Calculated properties

ordered Ga1.5Al0.5O3 in P-1, no. 2 was studied in DD-r2SCANH with spin-orbit coupling, where its E_g^dir − E_g (DD-r2SCANH) equals 0.02 eV.
Within DD-r2SCANH with spin-orbit coupling, Sr6P3N in R-3c, no. 167 is found to have an E_g^dir − E_g (DD-r2SCANH) of 0.00 eV.
Within DD-r2SCANH with spin-orbit coupling, ordered Mg0.5Zn0.5Se in Pmn21, no. 31 is found to have an E_g^dir − E_g (DD-r2SCANH) of 0.00 eV.
Within DD-r2SCANH with spin-orbit coupling, Ba2HfO4 in Pbam is found to have an E_g^dir − E_g (DD-r2SCANH) of 0.06 eV.
CaBiO2Cl in P21/m, no. 11 was studied in DD-r2SCANH with spin-orbit coupling, where its E_g^dir − E_g (DD-r2SCANH) equals 0.41 eV.
Within DD-r2SCANH with spin-orbit coupling, MgGa2SiN4 in Pmn21 is found to have an E_g^dir − E_g (DD-r2SCANH) of 0.08 eV.
CsGaS3 in P21/c, no. 14 was studied in DD-r2SCANH with spin-orbit coupling, where its E_g^dir − E_g (DD-r2SCANH) equals 0.04 eV.
Within DD-r2SCANH with spin-orbit coupling, AgMoO2(AsO4) in Pnma, no. 62 is found to have an E_g^dir − E_g (DD-r2SCANH) of 0.17 eV.
Within DD-r2SCANH, C4P2F12 in P21/c, no. 14 is found to have an E_g^dir − E_g (DD-r2SCANH) of 0.00 eV.
NaErCl4 in P2/c, no. 13 was studied in DD-r2SCANH (remark: 4f levels left out), where its E_g^dir − E_g (DD-r2SCANH) equals 0.10 eV.
Within DD-r2SCANH with spin-orbit coupling, LuYO2(O2) in Cm, no. 8 is found to have an E_g^dir − E_g (DD-r2SCANH) of 0.12 eV.
Within DD-r2SCANH with spin-orbit coupling, ordered InSb0.5P0.5 in I-42d, no. 122 is found to have an E_g^dir − E_g (DD-r2SCANH) of 0.00 eV.
ordered In0.5Al0.5N in Pna21, no. 33 was studied in DD-r2SCANH with spin-orbit coupling, where its E_g^dir − E_g (DD-r2SCANH) equals 0.00 eV.
Within DD-r2SCANH with spin-orbit coupling, In3AlAs4 in P-43m is found to have an E_g^dir − E_g (DD-r2SCANH) of 0.00 eV.
Within DD-r2SCANH with spin-orbit coupling, cubic hafnium(IV) nitride is found to have an E_g^dir − E_g (DD-r2SCANH) of 0.00 eV.
Within DD-r2SCANH with spin-orbit coupling, beta-GaS in P63/mmc is found to have an E_g^dir − E_g (DD-r2SCANH) of 0.36 eV.
Within DD-r2SCANH with spin-orbit coupling, AgGa2AsSe2 in I-4m2 is found to have an E_g^dir − E_g (DD-r2SCANH) of 0.00 eV.
stannite CZGS was studied in DD-r2SCANH with spin-orbit coupling, where its E_g^dir − E_g (DD-r2SCANH) equals 0.00 eV.
Ga2AlN3 in Cmc21, no. 36 was studied in DD-r2SCANH with spin-orbit coupling, where its E_g^dir − E_g (DD-r2SCANH) equals 0.00 eV.
smithsonite (zinc carbonate) was studied in DD-r2SCANH with spin-orbit coupling, where its E_g^dir − E_g (DD-r2SCANH) equals 0.95 eV.
Within DD-r2SCANH with spin-orbit coupling, InSbSe in Pm is found to have an E_g^dir − E_g (DD-r2SCANH) of 0.31 eV.
Within DD-r2SCANH with spin-orbit coupling, Li2SrGeS4 in I-42m, no. 121 is found to have an E_g^dir − E_g (DD-r2SCANH) of 0.00 eV.
Within DD-r2SCANH with spin-orbit coupling, Zn3TeSe2 in Cc is found to have an E_g^dir − E_g (DD-r2SCANH) of 0.00 eV.
Within DD-r2SCANH with spin-orbit coupling, BaCu2S2 in I4/mmm is found to have an E_g^dir − E_g (DD-r2SCANH) of 0.00 eV.